First-principles data

GaN(0001) with 75% of the surface Ga atoms terminated by OH and 25% by H₂O, after replacement of 1.0 OH/nm² with Cl, periodic surface cell, 1.05 nm² in area; r2SCAN+rVV10 (remark: the polar slab has an unscreened field; the starting surface has a lower form); nbb,broken per simulation cell 0.0
reaction MoH2Cp2(g) + 4 H2(g) → Mo(s) + 5 C2H4(g); RPBE//rev-vdW-DF2 (remark: this method missed its lab check, putting depositions too far uphill); ΔE_elec of reaction -0.99 eV; Gibbs free energy of reaction at 200 °C and 1 bar partial pressure of each gas -1.20 eV; Gibbs free energy of reaction at 300 °C and 1 bar partial pressure of each gas -1.37 eV; Gibbs free energy of reaction at 400 °C and 1 bar partial pressure of each gas -1.53 eV
the gas-phase reaction Al(CH3CH(CH3)O)(C2H5)2 → Al(CH3CH(CH3)O)(C2H5) + C2H5; r2SCAN-D4//PBE0-D3(BJ) (remark: not checked against measurements); ΔH_298K of reaction 287.8 kJ mol⁻¹
amorphous In-Ga-Zn-O (In:Ga:Zn = 1:3:2), Zn atom (bonded to 4 O; 3.43 Å from the defect) at an O vacancy holding two H (charge +2; as one H on metal and a hydroxyl; the missing O was bonded to 2 In, 1 Ga and 1 Zn; nearest metals Ga at 1.7 Å, In at 2.2 Å, Zn at 2.6 Å, In at 2.7 Å and Ga at 3.7 Å); HSE06 on r2SCAN geometries (remark: such values missed their lab check; a learned potential made the glass); nuclear quadrupole coupling constant C_Q of ⁶⁷Zn 32.8 MHz
Al (space group No. 225); RPBE on rescaled r2SCAN geometries (remark: not checked against measurements); bulk ballistic conductance per unit area along [11̄0] at 300 K 1.44 ×10¹⁵ S/m²
S segregated to the coincidence interface between Mo(110) and Si-terminated 3C-SiC(111), on the most strongly compressed Mo site, 0.84 nm²/solute, 6:5 matched surface cells, rotated 19.5°, SiC strained by 2.3%/0.2%; DFT-r2SCAN (remark: not checked against measurements; an idealized interface, with no sites tried inside the SiC); energy change on moving the solute from a substitutional site in bulk Mo to the segregation site -0.80 eV
electron-impact cracking of CuBr₂ gas to CuBr⁺ + Br + 2e⁻; ωB97M-V//ωB97X-D3(BJ) (remark: not checked against measurements; the double hybrid and the other functionals disagree); minimum energy thermochemically required for the reaction at 0 K 11.45 eV
gaseous Ga(dmamp), dmamp: 1-dimethylamino-2-methyl-2-propoxo; PBE0-D3(BJ); central-atom-to-ligand Ga-O distance 1.853 Å; central-atom-to-ligand Ga-N distance 2.421 Å; IAO charge on the central Ga 0.31 e; q(Ga) of the central atom from Bader analysis 0.65 e
a-Si₂N₂O with NH₂, OH and NH surface densities of 1.7, 3.4 and 3.4 nm⁻², MoO2Cl2 adsorbed on a full inhibitor layer of (dimethylamino)trimethylsilane (bound by SiMe3(NMe2) + H* → SiC3H9* + C2H7N; 2.5 per nm²), less one molecule per cell,, at a gas pressure of 10 Pa, in a 1.18 nm² simulation cell; transition-state theory on HSE06-D3(BJ)//r2SCAN+rVV10 (remark: not checked against measurements; one patch of a glass that a learned potential made; the slab has a lower form; with estimated vibrations); log₁₀ of the equilibrium fractional surface coverage of the undissociated molecule at 400 °C, reactions excluded -5.5
Rh(211) with adsorbed CF₃C(O)₂CHC(CF₃)O; rev-vdW-DF2; d(O_ads–Rh_surf), shortest 2.10 Å; d(C_ads–Rh_surf), shortest 2.08 Å; longest O-C bond length in the adsorbate 1.42 Å; longest C-C bond length in the adsorbate 1.57 Å; longest C-F bond length in the adsorbate 1.36 Å
bare Ru(0001) versus hydroxylated monoclinic ZrO₂(1̄11), with 4.5 bridging OH per nm², initial uptake of dicarbonyl(cyclopentadienyl)(ethyl)ruthenium with no inhibitor, p_precursor = 10 Pa; transition-state theory on r2SCAN+rVV10 (no better than guessing on published processes) (remark: this method missed its lab check on sticking probabilities; first steps on ideal surfaces, not a film's selectivity; this approach missed its lab check on selectivity; uptake on Ru(0001) may be too high); log10 of the uptake rate ratio of Ru(0001) to ZrO₂ at 150 °C 14.4; log10 of the uptake rate ratio of Ru(0001) to ZrO₂ at 250 °C 11.7; log10 of the uptake rate ratio of Ru(0001) to ZrO₂ at 350 °C 9.9
aqueous conversion of [Sb(C4H3O6)(OH)]⁻ (distorted trigonal pyramidal, singlet, ligand bound by 1 alcohol O and 1 carboxyl O, protonated at alcohol O) to [Sb(C4H3O6)(OH)(H2O)]⁻ (seesaw, singlet, ligand bound by 1 alcohol O and 1 carboxyl O, protonated at alcohol O), balanced by liquid water; ligand, in any protonation state: L-tartrate; r2SCAN-D4/SMD//B3LYP-D4 with no outer waters (remark: not checked against measurements); Gibbs energy change under standard-state conditions at 25 °C 4.2 kJ mol⁻¹
hydroxylated m-ZrO₂(1̄11), bridging OH coverage 4.5 nm⁻², reaction O-H* + HfCp(OMe)3 → O-Hf(C5H5)(OMe)2* + MeOH (HfCp(OMe)3 = (cyclopentadienyl)trimethoxohafnium), 1.33 nm² of surface per supercell; ωB97M-V//r2SCAN+rVV10 (remark: r2SCAN+rVV10 missed its lab check on barriers; a lower path may exist); transition-state energy relative to the separated reactants -2.54 eV
InGaZnO₄ in a low-density amorphous state at 4.75 g/cm³, O atom (bonded to 1 In and 2 Ga; 3.86 Å from the defect) at an O vacancy holding two H (charge +2; as one H on metal and a hydroxyl; the missing O was bonded to 2 In, 1 Ga and 1 Zn; nearest metals Ga at 1.9 Å, In at 2.2 Å, In at 2.6 Å, Zn at 2.6 Å and Zn at 3.5 Å); DFT-r2SCAN (remark: such values missed their lab check; a learned potential made the glass); C_Q (e²qQ/h) of ¹⁷O 2.99 MHz; quadrupolar asymmetry parameter ηQ 0.89
Au (space group No. 225), Ge–vacancy pair moving on the Au sublattice, path: the lowest for long-range travel; DFT-PBEsol (remark: a rival form or path lies close; this method missed its lab check); migration volume ΔVm = ∂Em/∂P 2.0 Å^3; biaxial strain sensitivity of the activation energy for migration, (111) plane, tension positive, signed minimum over orientations -44 meV/%; rate of change of the diffusion barrier with equibiaxial tensile strain in the (111) plane, highest value over orientations 30 meV/%; smallest signed change in migration barrier per unit tensile strain over all orientations, uniaxial stress along [100] -41 meV/%; largest (most positive) strain coefficient of the migration energy among orientations, under uniaxial tension along [100] 18 meV/%
the hcp Ru(0001) / CsCl-type NiAl(110) junction, listed from the bottom up, matched at 13:7 surface cells, strained by up to 1.1%, close-packed rows parallel; DFT-r2SCAN (remark: this method missed its lab check; an idealized interface); work of adhesion of NiAl on Ru 4.10 J m⁻²
MgO (space group No. 225), Ni substitutional on Mg; DD-RSH-CAM; nearest-neighbour distance dNN of Ni (neighbour: O), charge -1 2.17 Å; distance of the Ni atom from the lattice site, charge -1 0.00 Å
AlN in the flat-layer P6_3/mmc-type hexagonal structure (planarity imposed), 8.33% of cation sites occupied by Dy, zero stress, one Al₄₄Dy₄N₄₈ special quasirandom structure (SQS); r2SCAN+rVV10 (remark: not checked against measurements); ΔE vs. wurtzite (B4) 223.3 meV per formula unit
amorphous-phase Nb₂O₅, one Ne atom, closest guest–host pair Ne···O at 2.33 Å, in one cell's bottleneck, bounded by a ring of 5 Nb plus 5 O and centred 2.13 Å from the nearest atom of the glass without the guest; r2SCAN on r2SCAN+rVV10 geometries (remark: not checked against measurements; a learned potential made the glass); permeation energy barrier ΔE_perm (top of the easiest pathway through the glass, with the free gas as zero) 0.77 eV; diffusion energy barrier ΔE_diff (top of the easiest pathway through the glass, with the lowest-energy site as zero) 0.78 eV
gas-phase ion-pair dissociation e⁻ + BCl(PH₃) → B(PH₃)⁺ + Cl⁻ + e⁻; B2GP-PLYP-D3(BJ)//ωB97X-D3(BJ) (remark: not checked against measurements; a ground state's spin is unsure; the neutral has a lower form); minimum energy thermochemically required for the reaction at 0 K 8.05 eV
4H-SiC (space group P63mc), C on Si's site next to Ge on Si's site, 4H polytype, charge 0, Cs symmetry, local vibrational mode: the 4th highest of 4, mainly a stretch of C-C, in a phonon gap; DFT-r2SCAN; fractional contribution to the mode's kinetic energy from one C neighbor 1.68 Å from the defect C (top contributor of 2 such neighbors) 0.39; fraction of the mode's kinetic energy on one C atom 1.69 Å from the defect C atom 0.15; mode kinetic energy fraction on the defect C 0.13; kinetic energy distribution (KED) fraction of the mode for C at 1.68 Å from the defect C (lower-share atom of 2) 0.06
the reaction SiHN(C(CH3)(NCH(CH3)2))(CH(CH3)2)* → SiN(C(CH3)(NCH(CH3)2))(CH(CH3)2)* + H* on Ni-terminated δ-Ni2Si(100) (axes b < a < c); harmonic transition-state theory on RPBE//rev-vdW-DF2 (remark: the surface itself rearranges); log10 of the forward rate constant in s⁻¹ at 200 °C 13.0; log10 of the forward rate constant in s⁻¹ at 300 °C 13.1; log10 of the forward rate constant in s⁻¹ at 400 °C 13.1; base-10 logarithm of the per-site reverse rate constant in s⁻¹ at 300 °C and unit coverages 7.9
gaseous TaF2, name: tantalum difluoride; ωB97M-V//ωB97X-D3(BJ) (remark: a ground state's spin is unsure); cation relaxation energy (E_relaxed − E_neutral geometry) -0.54 eV; energy of the optimised anion relative to the vertically formed anion -0.01 eV
amorphous In-Ga-Zn-O (In:Ga:Zn = 4:2:3), O atom (bonded to 2 In and 1 Ga at 1.86 to 2.10 Å), quenched structure 6, no defects; LAK on r2SCAN geometries (remark: such values missed their lab check; a learned potential made the glass); C_Q (e²qQ/h) of ¹⁷O 4.10 MHz